{"formula": "single-layer NbOI2-type NbOFCl with F up and Cl down", "case": "after relaxation of an initially polar structure", "xc": "LDA", "remark": "not checked against measurements; it has no polar well", "lattice vector length along the metal-oxygen chain axis [Å]": 3.798, "repeat distance along the halogen-bridged axis [Å]": 6.266, "thickness measured from the bottom atomic plane to the top atomic plane [Å]": 3.45, "metal dimerization Δ = d_long − d_short of the M–M distances across the halogen bridges [Å]": 0.660, "electrostatic potential difference (top vacuum minus bottom vacuum) [V]": -1.104}
{"formula": "single-layer NbOI2-type TaOFCl with F up and Cl down", "case": "after relaxation of an initially polar structure", "xc": "PBEsol", "remark": "not checked against measurements; it has no polar well", "lattice vector length along the metal-oxygen chain axis [Å]": 3.828, "repeat distance along the halogen-bridged axis [Å]": 6.268, "thickness measured from the bottom atomic plane to the top atomic plane [Å]": 3.51, "metal dimerization Δ = d_long − d_short of the M–M distances across the halogen bridges [Å]": 0.669, "electrostatic potential difference (top vacuum minus bottom vacuum) [V]": -1.089}